monoclinic LiBO2 (010) surface in P2_1/c, 4.4 Å film / HSE06@PBE (remark: doubtful: the cell's symmetry or starting geometry may have kept it from a lower structure) / IP 8.74 eV
monoclinic ZrPtS2Se2 in Pm, 2D sheet, 1 layer / rev-vdW-DF2 (remark: doubtful) / IP 6.01 eV
orthorhombic TiSiO4 (100) surface in Cmmm, 12.6 Å film / PBEsol+U / IP 7.71 eV
trigonal ordered In0.5Ga0.5Sb (11-20) surface in P3m1, 8.9 Å film / PBE / IP 4.73 eV